Simulation summary

formula	symmetry	system	theory	result
Sr4FeSbO8	Cmmm	-	r²SCAN+U and HSE06	frequency of the strongest IR mode 345 cm^-1; absolute infrared intensity of the most intense band 2254 km/mol; sum of IR intensities 10765 km/mol; highest polar longitudinal optical phonon frequency 757 cm^-1
ScMgPd2	P4/mmm	-	r2SCAN meta-GGA	unscreened plasma energy ħω_pl 6.2 eV; ⟨v_F²⟩^(1/2) 0.78 ×10⁶ m/s; total density of states at EF (spin up + spin down) 0.42 per eV per atom; electron-phonon coupling strength 0.24; electron–phonon transport coupling constant λtr 0.30; phonon energy ħω where cumulative λtr(ω) reaches λtr/2 10 meV
Lu2NiMnO6 (lutetium nickel manganese oxide)	P21/c	for T = 300 K	r²SCAN+U	κL along a in a single 100 nm grain 4.0 W/(m K); b-axis lattice thermal conductivity of a single 100 nm grain 4.0 W/(m K); lattice contribution to the thermal conductivity along c within one grain of size 100 nm 3.7 W/(m K)
WMo2Se2S4	P3m1	-	HSE06 with spin–orbit coupling	Sa (undoped, 600 K) -295 μV/K; Sa (undoped, 900 K) -207 μV/K
Ca3Ti2O7 (calcium titanium oxide)	Cmc21	-	r2SCAN meta-GGA	mean on-site force constant Φii of Ca 126 N/m; mean on-site force constant Φii of Ti 336 N/m; mean on-site force constant Φii of O 181 N/m
MnGeO4	Cmmm	for T = 300 K	r²SCAN+U	κL,a 41 W/(m K); b-axis lattice thermal conductivity 34 W/(m K); κL,c 68 W/(m K)
SrAl2Sb2	R-3m	at 300 K	r²SCAN+rVV10	κL along a in a single 100 nm grain 7.0 W/(m K); b-axis lattice thermal conductivity of a single 100 nm grain 7.0 W/(m K); lattice contribution to the thermal conductivity along c within one grain of size 100 nm 5.8 W/(m K)
IO2F	P212121	-	r²SCAN+rVV10	average I vibrational frequency ωav 198 cm^-1; average O vibrational frequency ωav 408 cm^-1; average F vibrational frequency ωav 282 cm^-1